Within rVV10, L12 AlCu3 is found to have an energy of formation of -0.17 eV per atom. Experimentally, AlCu3 (phase not stated) has a formation enthalpy of -16.8 kcal/mol (298 K).
Within TPSS, tetragonal Co2PtAl3 (P4/mmm, tetragonal) (remark: doubtful: it includes the strain energy of another functional's geometry) is found to have an energy of formation of -0.71 eV per atom.
Within HSE06, tetragonal Ti2TaZn (P4/mmm, tetragonal) (remark: doubtful: it includes the strain energy of another functional's geometry) is found to have an energy of formation of -0.02 eV per atom.
Within PET-OMat-S (machine-learned potential), Zn2Ga2Sn2BiSb5 (C2) is found to have an energy of formation of -0.03 eV per atom.
tetragonal TiNbMoGa (P4mm, tetragonal) was studied in PET-OMat-S (machine-learned potential), where its energy of formation equals -0.30 eV per atom.
Within PBEsol, ScZn2Ge (P4/mmm) is found to have an energy of formation of -0.46 eV per atom.
Ag2ZnPbTe4 (I-4) was studied in LDA (remark: doubtful: it includes the strain energy of another functional's geometry), where its energy of formation equals -0.07 eV per atom.
Within r2SCAN, orthorhombic ZnCdTi4O10 (Amm2, orthorhombic) is found to have an energy of formation of -2.77 eV per atom.
Within SevenNet-l3i5 (machine-learned potential), BaCa2S3 (Immm) is found to have an energy of formation of -2.02 eV per atom.
Within r2SCAN, monoclinic MgMoSe4 (P2/c, monoclinic) is found to have an energy of formation of -0.55 eV per atom.
Within PBEsol, monoclinic Si3GeN4 (Pm, monoclinic) is found to have an energy of formation of -0.71 eV per atom.
Within HSE06+D3(BJ), rhombohedral Pt3TeSe5 (R3, rhombohedral) is found to have an energy of formation of -0.47 eV per atom.